Computed values

Crystal  Space group  Theory  Calculated density [g/cc]  Decomposition energy ΔE$_{d}$ (compound minus competing phases) [meV/atom]  E$_{coh}$ per atom [eV/atom]
Li$_{4}$OsH$_{6}$  R$\bar{3}$c  r²SCAN+rVV10  3.90  -49  3.11